Simulation summary

CdIn2O4 (space group I41/amd, no. 141), Cr at the In position, sublattice concentration 1/8
functional: r²SCAN+rVV10
M_tot per cell: 3 μ_B
maximum site-projected spin moment: 2.612 μ_B

Cs4Fe2O5 (space group C2/c), neutral O vacancy (site 2 of 3), 44-atom cell
functional: DFT-PBEsol
remark: not the ground state; doubtful: the moment doesn't fit the electron count, so bands are partly filled on this k-mesh
M_tot per cell: 36.78 μ_B
maximum site-projected spin moment: 3.516 μ_B

LiMnO4 (space group Cmcm, no. 63), Cr at the Mn position, 25% Cr-doped
functional: mTASK
M_tot per cell: 1 μ_B
maximum site-projected spin moment: 0.573 μ_B

K2SO3 (space group P-3m1), Cl substituting for O, 1 in 18
functional: DFT-r2SCAN
M_tot per cell: 1 μ_B
maximum site-projected spin moment: 0.349 μ_B

Hf2SSe3 (space group P3m1), neutral Se vacancy (site 2 of 3), 24-atom cell
functional: rev-vdW-DF2
remark: doubtful: the moment doesn't fit the electron count, so bands are partly filled on this k-mesh
M_tot per cell: 1.5 μ_B
maximum site-projected spin moment: 0.221 μ_B

NaLaHf2O6 (space group Imm2, no. 44), Sb at the Hf position, sublattice concentration 1/8
functional: DFT-r2SCAN
remark: doubtful: the moment doesn't fit the electron count, so bands are partly filled on this k-mesh
M_tot per cell: 0.778 μ_B
maximum site-projected spin moment: 0.166 μ_B

In5Ga2As3Sb4 (space group Cm, no. 8), neutral Sb-on-In antisite defect (site 5 of 5), supercell size: 42 atoms
functional: DFT (LDA)
remark: doubtful: the moment doesn't fit the electron count, so bands are partly filled on this k-mesh
M_tot per cell: 0.521 μ_B
maximum site-projected spin moment: 0.074 μ_B

Ga2SiO5 (space group Cmcm), Ni substituting for Ga, 12.5% Ni
functional: DFT-PBEsol
M_tot per cell: 1 μ_B
maximum site-projected spin moment: 0.700 μ_B

ScGaAlN3 (space group P63mc, no. 186), C at the N position (next to 3 Al and 1 Sc), sublattice concentration 1/18
functional: GAM
M_tot per cell: 1 μ_B
maximum site-projected spin moment: 0.399 μ_B

ordered W0.5Mo0.5S1.25Te0.75 (space group P3m1, no. 156), Sc at the W position (next to 6 S), sublattice concentration 1/6
functional: DFT-PBEsol
remark: doubtful
M_tot per cell: 0.000 μ_B
maximum site-projected spin moment: 0.000 μ_B

ZrGe2N4 (space group R3m, no. 160), Fe at the Ge position (3-fold site), sublattice concentration 1/8
functional: DFT (LDA)
M_tot per cell: 4 μ_B
maximum site-projected spin moment: 3.030 μ_B

Mg5CrSi6O18 (space group Imm2, no. 44), near configuration
functional: r²SCAN+rVV10
M_tot per cell: 8 μ_B
maximum site-projected spin moment: 3.302 μ_B